DFT results

r²SCAN run on SrNi2In (space group R3m) finished: net magnetic moment μ = 0.17 μB per atom